| Formula | Case | Functional | Remark | Distance between the central Cu atom and a coordinating F atom [Å] | Shortest centre–ligand Cu–O bond distance [Å] | Maximum Cu–O distance (central atom to ligand) [Å] | Smallest angle between Cu–F and Cu–O bonds at the same Cu atom [degrees] | Largest fluorine–copper–oxygen bond angle [degrees] | Angle O-Cu-O [degrees] |
|---|---|---|---|---|---|---|---|---|---|
| gaseous CuF(hfac)⁺ | triplet, cation of: fluoro(hexafluoroacetylacetonato)copper | ωB97X-D3(BJ) | a ground state's spin is unsure | 1.709 | 1.937 | 2.012 | 105 | 164 | 90 |